PBEsol run on Ba2ScTaO6 in P4/mmm, -1.5% uniaxial strain along [001] finished: strain energy per atom = 2.650 meV atom⁻¹, uniaxial stress (tension positive) = -3.939 GPa
r²SCAN run on SnPtS₄ in P4̄m2, +1% uniaxial deformation along [001] finished: strain energy per atom = 0.374 meV atom⁻¹, uniaxial stress (tension positive) = 0.598 GPa
rev-vdW-DF2 run on alpha-germanium selenide in Pnma, +3% biaxial strain parallel to (001), zero out-of-plane strain finished: strain energy per atom = 8.262 meV atom⁻¹, mean biaxial stress (tension positive) = 1.801 GPa
rev-vdW-DF2 run on Te₃As₄ in R3̄m, +3% uniaxial deformation along [0001] finished: strain energy per atom = 2.292 meV atom⁻¹, uniaxial stress (tension positive) = 0.914 GPa
PBEsol run on YSc₃In₂N₆ in Amm2, (001) plane strained biaxially by -1.2% finished: strain energy per atom = 4.081 meV atom⁻¹, mean biaxial stress (tension positive) = -4.382 GPa
PBEsol run on MgScAl₆ in P4/mmm, (001) plane strained biaxially by +1% (remark: doubtful) finished: strain energy per atom = 1.962 meV atom⁻¹
PET-OMat-S (machine-learned potential) run on Ta₂Cr₂AlC₃ in P6₃/mmc, +1% biaxial strain parallel to (0001), zero out-of-plane strain finished: strain energy per atom = 3.785 meV atom⁻¹, mean biaxial stress (tension positive) = 5.107 GPa
PET-MAD-S 1.6+D3(BJ) (machine-learned potential) run on CdI2-type silicon disulfide in P3̄m1, +6.75% shear, axes [0001] and [11̄00] finished: strain energy per atom = 1.539 meV atom⁻¹, stress in shear = 0.286 GPa
r²SCAN run on Ru2BiO6 in P-31m, +3% biaxial strain in the (0001) plane finished: strain energy per atom = 16.14 meV atom⁻¹, mean biaxial stress (tension positive) = 7.316 GPa
PET-OMAD-S (machine-learned potential) run on NiTaNb₂W₄ in C2/m, (001) plane strained biaxially by -2% finished: strain energy per atom = 14.14 meV atom⁻¹, mean biaxial stress (tension positive) = -7.288 GPa
PBEsol run on stannite Cu₂ZnSiTe₄ in I4̄2m, (110) plane strained biaxially by +3% finished: strain energy per atom = 14.95 meV atom⁻¹, mean biaxial stress (tension positive) = 3.047 GPa
PET-OMat-S (machine-learned potential) run on HfNbCGe in P-3m1, -2.4% biaxial strain in the (11-20) plane finished: strain energy per atom = 20.50 meV atom⁻¹, mean biaxial stress (tension positive) = -9.136 GPa